Calculated properties

tetragonal Ca2NiPdGe2 (space group P-4m2, No. 115) by r2SCAN meta-GGA → net magnetization 0.00 Bohr magnetons per atom